## La$_{2}$YZnS$_{5}$ (Cmc2$_{1}$)
r2SCAN results
V$_{zz}$(Y): -1.08 ×10²¹ V/m²
Y quadrupolar asymmetry parameter η$_{Q}$: 0.45
V$_{zz}$(Zn): 6.56 ×10²¹ V/m²
Zn quadrupolar asymmetry parameter η$_{Q}$: 0.11
Zn quadrupolar coupling constant C$_{Q}$ (absolute value): 19.3 MHz
highest ν$_{NQR}$(Zn): 5.79 MHz

## FeIr$_{5}$ (P-62m)
r2SCAN results
V$_{zz}$(Fe): 0.28 ×10²¹ V/m²
Fe quadrupolar asymmetry parameter η$_{Q}$: 0.00